Calculated properties

clean (0001) facet of Ru, reaction [C5H14NSi]* + Cu(hfac)2 → hfac* + [C5H14NSi]Cu(hfac)* (Cu(hfac)2 = bis(hexafluoroacetylacetonato)copper) at a full inhibitor layer of (dimethylamino)trimethylsilane (bound by SiMe3(NMe2) → SiC5H14N* + ½ H2; 1.9 per nm²), 1.57 nm² cell by optB88-vdW//r²SCAN+rVV10 (remark: not checked against measurements; from a constrained structure, not a true saddle) -> ΔETS (vs. separated reactants) -0.71 eV
bare W(110), tris(dimethylamino)silane adsorbed on a full inhibitor layer of butanethiol (bound by BuSH → C4H9S* + ½ H2; 6.1 per nm²), 1.48 nm² cell by transition-state theory on optB88-vdW//r²SCAN+rVV10 (remark: not checked against measurements; with estimated vibrations) -> log10[k_des,mol (s⁻¹)] at 150 °C 12.1
hydroxylated rutile SnO2(110), with 4.7 terminal OH and 4.7 bridging OH per nm², reaction O-H* + Ru(EtCp)2 → O-Ru(EtCp)* + EtCpH (Ru(EtCp)2 = bis(ethylcyclopentadienyl)ruthenium), 1.29 nm² cell by r²SCAN+rVV10 (remark: this method missed its lab check on barriers; sensitive to the slab's thickness) -> ΔETS (vs. separated reactants) 1.32 eV
clean (111) facet of Pt, MoCl5 adsorbed on a full inhibitor layer of pyridine (bound by pyridine → C5H4N* + ½ H2; 4.2 per nm²), less one molecule per cell,, 1.67 nm² cell by transition-state theory on r²SCAN+rVV10 (remark: not checked against measurements; the inhibitors move aside, over an unknown barrier; with estimated vibrations) -> Arrhenius activation energy Ea,des for desorption of the intact molecule, T = 400 °C 2.33 eV, log10 of the attempt frequency for molecular desorption in s⁻¹ at 400 °C 18.2, log10[k_des,mol (s⁻¹)] at 250 °C -4.3, log10[k_des,mol (s⁻¹)] at 400 °C 0.7, log10[k_des,mol (s⁻¹)] at 550 °C 3.9